Calculated properties

KCd<sub>2</sub>BO<sub>3</sub>F<sub>2</sub> (R32) was studied in SevenNet-l3i5 (machine-learned potential), where its lowest zone-center optical phonon frequency (negative if imaginary) equals -64.26 cm^-1. Within r²SCAN, SrIr2In9 (P6/mmm) (-2.4% biaxial strain in the (11-20) plane) is found to have an average volume per atom of 23.9 Å3/atom. Within PET-OMat-S (machine-learned potential), Ni<sub>2</sub>AuCuSn<sub>4</sub> (P312) is found to have an average volume per atom of 19.2 Å3/atom. Within HSE06, Y<sub>2</sub>ScInN<sub>4</sub> (C2) is found to have an average volume per atom of 13.2 Å3/atom. TiPtTe<sub>4</sub> (P2/m) (at 1.5 GPa) was studied in r²SCAN+D3(BJ), where its longest Pt bond length in the first coordination shell equals 2.740 Å and its volume change equals -3.757 %. BiO<sub>2</sub> (I4<sub>1</sub>/amd) was studied in r²SCAN, where its E<sub>form</sub> equals -1.01 eV/atom. Sc<sub>2</sub>NiInO<sub>6</sub> (R3) was studied in HSE12s, where its largest on-site spin moment equals 1.448 μB. Within MACE-MPA-0 (machine-learned potential), CdPtSn (F-43m) is found to have a G<sub>VRH</sub> of 19.32 GPa, a modulus of elasticity (Hill average) of 53.47 GPa, an elastic tensor component C<sub>11</sub> of 99.73 GPa, an elastic tensor component C<sub>12</sub> of 65.31 GPa, an elastic tensor component C<sub>44</sub> of 20.87 GPa and a Poisson's ratio (Hill) of 0.384. Within HSE06+D3(BJ), C<sub>30</sub>H<sub>10</sub>F<sub>6</sub>N<sub>2</sub>O<sub>4</sub>S<sub>2</sub> (P2<sub>1</sub>/c) (at 4 GPa) (remark: doubtful: the cell isn't fully relaxed) is found to have a calculated E<sub>g</sub>^dir of 1.321 eV. Within GGA-PBEsol, BeMnS<sub>2</sub> (I-42d) (at 3 GPa) is found to have an electron effective mass m* of 2.47 m_e. Within r²SCAN, PbHgTe<sub>2</sub> (C2/m) is found to have a DOS within ~0.4 eV of E<sub>F</sub> of 0.306 states/eV per atom. Within r²SCAN, Sr<sub>2</sub>Sb<sub>2</sub>O<sub>7</sub> (Cmcm) is found to have an average volume per atom of 14.0 Å3/atom. C<sub>10</sub>H<sub>8</sub>N<sub>2</sub> (P2<sub>1</sub>/c) (+2% uniaxial strain along [001]) was studied in rVV10, where its energy difference ΔE with respect to the unstrained lattice equals 0.102 meV atom⁻¹ and its applied uniaxial stress (σ > 0 for tension) equals 0.081 GPa. MnCo<sub>3</sub>Pd (Imm2) (-3.6% biaxial strain in the (010) plane) was studied in GGA-PBEsol (remark: doubtful), where its longest Mn bond length in the first coordination shell equals 2.505 Å and its out-of-plane strain normal to (010) equals 4.226 %. cubic Br6 Tl2 W1 (Fm-3m) (biaxial ε∥ = -3%, (111) plane) was studied in HSE06 (remark: doubtful: the cells may be in different spin or electronic states, so their differences needn't come from the stated change), where its DOS within ~0.2 eV of E<sub>F</sub> equals 0.809 states/eV per atom, its energy difference ΔE with respect to the unstrained lattice equals 1.638 meV atom⁻¹ and its avg. in-plane stress (+ = tension) equals -1.161 GPa. CdPbCu4O6 (#25) was studied in rMS-RPBEl, where its DOS within ~0.4 eV of E<sub>F</sub> equals 0.307 states/eV per atom. In4BP5 (R3m) was studied in GGA-PBEsol (remark: without LO-TO splitting), where its highest Γ-point phonon frequency equals 709 cm^-1. BeMnSe<sub>2</sub> (I-42d) was studied in LDA, where its average volume per atom equals 18.9 Å3/atom. Cs2Cu2HfTe4 (C222) was studied in TASK (remark: doubtful), where its electron effective mass m* equals 0.66 m_e. In<sub>4</sub>Al<sub>3</sub>As<sub>4</sub>P<sub>3</sub> (R3m) (at 3 GPa) was studied in HSE06, where its calculated VBM–CBM gap equals 1.44 eV. Ba<sub>2</sub>WAlO<sub>6</sub> (Fm-3m) was studied in rSCAN, where its average volume per atom equals 12.4 Å3/atom. Ba<sub>3</sub>NiO<sub>4</sub> (R-3c) (-0.5% biaxial strain in the (0001) plane) was studied in HSE06, where its magnetization M equals 0.25 μ_B/atom. Within rev-vdW-DF2, Ta<sub>2</sub>Sn<sub>3</sub>S<sub>3</sub>Se<sub>7</sub> (P3m1) is found to have a calculated VBM–CBM gap of 0.00 eV. Measurements on RhAsS (phase not stated) find a band gap of 1.2 eV. RhAsS (Pmn2<sub>1</sub>) was studied in GW (G0W0 from HSE06), where its calculated VBM–CBM gap equals 1.14 eV.